DFT results

Compound & Symmetry & Case & Theory & Remark & Result \\
\hline
rhombohedral Cs2HgK2Sb2 & R-3m & (11-20) facet, 9.1 Å film & r2SCAN & - & E_vac − E_CBM 2.1 eV \\
orthorhombic AgInS3Ti & Cmcm & (010) facet, 7.6 Å film & HSE06 & doubtful: it includes the strain energy of another functional's geometry & γ_surf 0.4 J m-2 \\
V6CoRh & Pm-3 & - & HSE06 & - & Voigt-Reuss-Hill Poisson ratio ν_VRH 0.282; polycrystalline longitudinal sound velocity 7.341 km/s; polycrystalline shear wave velocity 4.044 km/s; θ_D^el 576.2 K \\
tetragonal Co4Ga3Ta & I4/mmm & (100) facet, 4.1 Å film & PBEsol & - & E_vac − E_F 4.8 eV \\
orthorhombic silver thiophosphate (Ag3PS4) & Pmn21 & Co_{Ag} center (site 2 of 2), 1 in 12 & r2SCAN & - & a-axis lattice constant 7.659 Å; lattice constant b 6.755 Å; cell parameter along the c axis 6.504 Å; ⟨d_NN⟩ (dopant site, 4-fold coordination) 2.314 Å; per-atom volume change ΔV/V_0 -2.036 % \\
cubic AuMg7 & Fm-3m & - & HISS & doubtful & DOS near E_F (about ±0.4 eV) 0.427 states/eV per atom \\
NaAlSe2 & I-42d & (110) surface, 9.4 Å film & HSE06 & - & E_vac − E_CBM 2.6 eV \\
monoclinic Cu6Ga6Y & C2/m & neutral V_{Cu} center (site 2 of 2), 26-atom cell & rev-vdW-DF2 & - & DOS near E_F (about ±0.4 eV) 0.289 states/eV per atom \\